Calculated properties

Compound	System	Functional	Remark	Passivation reaction energy (negative if exothermic) exchanging atoms with grey As and graphite (Fermi level at mid-gap of 4H-SiC) [eV]
arsenic replacing a dangling-bond carbon atom back-bonded to three silicon atoms close to the interface of SiO2 with the polar surfaces of 4H-SiC	1.0 Å into the 4H-SiC from its (000-1) carbon-face interface with SiO2 (interface 2)	DFT-r2SCAN	one site in one model; not checked against measurements	-0.24